Calculated properties

Calculations on P6_3/mmc La(0001)/C2/c Lu2SiO5(11-1), fit 2 with r²SCAN+rVV10 with HSE06 band edges (remark: this method failed a lab check: a barrier's change between two metals on one substrate) yield a Schottky barrier Φn of 1.43 eV and a Schottky barrier Φp of 5.08 eV.
With r²SCAN+rVV10 with HSE06 band edges, we obtain for Fm-3m Ni(100)/Fm-3m LiBr(100) (remark: this method failed a lab check: a barrier's change between two metals on one substrate) a Schottky barrier Φn of 2.35 eV and a Schottky barrier Φp of 3.79 eV.
With r²SCAN+rVV10 with HSE06 band edges, we obtain for orthorhombic perovskite-type YAlO3(100) with a RuAl(110) overlayer a Schottky barrier Φn of 3.05 eV.
Calculations on rhombohedral perovskite-type LaAlO3(10−14) with a Ru(0001) overlayer with r²SCAN+rVV10 with HSE06 band edges yield a Schottky barrier Φn of 1.78 eV.
With r²SCAN+rVV10 with HSE06 band edges, we obtain for P6_3/mmc CrSb(10-11)/Pm-3m TlBr(110), fit 2 (remark: this method failed a lab check: a barrier's change between two metals on one substrate) a Schottky barrier Φn of 0.0950 eV and a Schottky barrier Φp of 1.76 eV.
With r²SCAN+rVV10 with HSE06 band edges, we obtain for Pm-3m TiRu(111)/P4/nmm WO3(001) (remark: this method failed a lab check: a barrier's change between two metals on one substrate) a Schottky barrier Φn of -0.746 eV and a Schottky barrier Φp of 2.41 eV.
With r²SCAN+rVV10 with HSE06 band edges, we obtain for zircon-type HfSiO4(101) with a Pd(111) overlayer a Schottky barrier Φn of 4.56 eV.
Calculations on P-3m1 NiTe2(0001) on R-3c CaCO3(0001) with r²SCAN+rVV10 with HSE06 band edges (remark: this method failed a lab check: a barrier's change between two metals on one substrate) yield a Schottky barrier Φn of 4.24 eV and a Schottky barrier Φp of 2.89 eV.
With r²SCAN+rVV10 with HSE06 band edges, we obtain for P-3m1 Ta2C(0001) on Fm-3m BaO(100) (remark: this method failed a lab check: a barrier's change between two metals on one substrate) a Schottky barrier Φn of 0.0552 eV and a Schottky barrier Φp of 3.17 eV.
Calculations on C2/m TaAs2(10-1)/F-43m ScPtSb(110) with r²SCAN+rVV10 with HSE06 band edges (remark: this method failed a lab check: a barrier's change between two metals on one substrate) yield a Schottky barrier Φn of 0.735 eV and a Schottky barrier Φp of 0.0418 eV.
With r²SCAN+rVV10 with HSE06 band edges, we obtain for Pbcn W2C(101)/P6_3/mmc InSe(0001) (remark: this method failed a lab check: a barrier's change between two metals on one substrate) a Schottky barrier Φn of 0.354 eV and a Schottky barrier Φp of 0.768 eV.
With r²SCAN+rVV10 with HSE06 band edges, we obtain for orthorhombic perovskite-type SrHfO3(001) with a Pd(001) overlayer a Schottky barrier Φn of 2.63 eV.
Calculations on wurtzite-type ZnO(10−10) with a W(110) overlayer with r²SCAN+rVV10 with HSE06 band edges yield a Schottky barrier Φn of -0.166 eV. As measured, W on ZnO has a Schottky barrier for electrons of 0.49 eV ((0001) face, UV ozone cleaned, air exposed; ideality factor 3.2, I-V).
Calculations on TiGe2 deposited on ZnTe(110) with r²SCAN with HSE06 band edges (remark: this method failed a lab check: a barrier's change between two contacts on one III–V crystal; this method failed a lab check: a barrier's change between two nitrides or other such compounds on Si or Ge) yield a Schottky barrier Φn of 1.03 eV and a Schottky barrier Φp of 0.930 eV.
With r²SCAN+rVV10 with HSE06 band edges, we obtain for Pm-3m RuAl(110)/Pnma AlO2H(100) (remark: this method failed a lab check: a barrier's change between two metals on one substrate) a Schottky barrier Φn of 2.95 eV and a Schottky barrier Φp of 4.90 eV.
Calculations on Fm-3m Pt(111)/I4/mmm CaO2(001) with r²SCAN+rVV10 with HSE06 band edges (remark: this method failed a lab check: a barrier's change between two metals on one substrate) yield a Schottky barrier Φn of 3.34 eV and a Schottky barrier Φp of 1.77 eV.
With r²SCAN+rVV10 with HSE06 band edges, we obtain for C2/c Cu6Sn5(100)/Fm-3m HfO2(110) (remark: this method failed a lab check: a barrier's change between two metals on one substrate) a Schottky barrier Φn of 2.26 eV and a Schottky barrier Φp of 3.17 eV.
With r²SCAN+rVV10 with HSE06 band edges, we obtain for P63/mmc Zr(0001) on Pbcm PbO(100) (remark: this method failed a lab check: a barrier's change between two metals on one substrate) a Schottky barrier Φn of 0.363 eV and a Schottky barrier Φp of 2.54 eV.
Calculations on P6_3/mmc TaS2(0001)/I4_1/a CaWO4(101) with r²SCAN+rVV10 with HSE06 band edges (remark: this method failed a lab check: a barrier's change between two metals on one substrate) yield a Schottky barrier Φn of 4.56 eV and a Schottky barrier Φp of 1.02 eV.
With r²SCAN+rVV10 with HSE06 band edges, we obtain for P-3m1 PtSe2(0001)/P6_3/mmc AgCoO2(0001) (remark: this method failed a lab check: a barrier's change between two metals on one substrate) a Schottky barrier Φn of 1.50 eV and a Schottky barrier Φp of 1.29 eV.
Calculations on Tl deposited on CdS(000-1) with r²SCAN with HSE06 band edges (remark: this method failed a lab check: a barrier's change between two contacts on one III–V crystal; this method failed a lab check: a barrier's change between two nitrides or other such compounds on Si or Ge) yield a Schottky barrier Φn of 0.743 eV and a Schottky barrier Φp of 1.42 eV.
With r²SCAN+rVV10 with HSE06 band edges, we obtain for Pm-3n Nb3Au(100)/P4_12_12 TeO2(100) (remark: this method failed a lab check: a barrier's change between two metals on one substrate) a Schottky barrier Φn of 1.09 eV and a Schottky barrier Φp of 3.04 eV.
With r²SCAN+rVV10 with HSE06 band edges, we obtain for P2_1/c MoO2(10-1)/P6_3/mmc BN(0001) (remark: this method failed a lab check: a barrier's change between two metals on one substrate) a Schottky barrier Φn of 3.58 eV and a Schottky barrier Φp of 1.94 eV.
Calculations on monolayer MoS2 on Ni(100) with r²SCAN+rVV10 with HSE06 band edges (remark: this method failed a lab check: a barrier's change between two contacts, against spectra) yield a Schottky barrier Φn of 0.806 eV and a Schottky barrier Φp of 1.27 eV.
With r²SCAN+rVV10 with HSE06 band edges, we obtain for Fm-3m NbN(100)/Fm-3m Rb2Te(111), fit 2 (remark: this method failed a lab check: a barrier's change between two metals on one substrate) a Schottky barrier Φn of 0.656 eV and a Schottky barrier Φp of 1.86 eV.
Calculations on zircon-type YVO4(100) with a Rh(111) overlayer with r²SCAN+rVV10 with HSE06 band edges yield a Schottky barrier Φn of 0.713 eV.
With r²SCAN with HSE06 band edges, we obtain for Ru on AlGaSb2(110) (remark: this method failed a lab check: a barrier's change between two contacts on one III–V crystal; this method failed a lab check: a barrier's change between two nitrides or other such compounds on Si or Ge) a Schottky barrier Φn of 0.397 eV and a Schottky barrier Φp of 0.451 eV.
Calculations on Pm-3m BaNbO3(110) on F-43m InP(110) with r²SCAN+rVV10 with HSE06 band edges (remark: this method failed a lab check: a barrier's change between two metals on one substrate) yield a Schottky barrier Φn of -0.371 eV and a Schottky barrier Φp of 1.75 eV.
Calculations on C2/m Ni3Sn4(001) on F-43m AlSb(100) with r²SCAN+rVV10 with HSE06 band edges (remark: this method failed a lab check: a barrier's change between two metals on one substrate) yield a Schottky barrier Φn of 1.15 eV and a Schottky barrier Φp of 0.405 eV.
With r²SCAN with HSE06 band edges, we obtain for Au deposited on In2AsP(110) (remark: this method failed a lab check: a barrier's change between two contacts on one III–V crystal; this method failed a lab check: a barrier's change between two nitrides or other such compounds on Si or Ge) a Schottky barrier Φn of 0.106 eV and a Schottky barrier Φp of 0.645 eV.
Calculations on R-3m Ti8C5(01-12) on Cmcm DyCl3(001) with r²SCAN+rVV10 with HSE06 band edges (remark: this method failed a lab check: a barrier's change between two metals on one substrate; 4f levels left out) yield a Schottky barrier Φn of 0.595 eV and a Schottky barrier Φp of 4.19 eV.
With r²SCAN+rVV10 with HSE06 band edges, we obtain for WS2 monolayer in contact with NbS2 (remark: this method failed a lab check: a barrier's change between two contacts, against spectra) a Schottky barrier Φn of 1.97 eV and a Schottky barrier Φp of 0.0948 eV.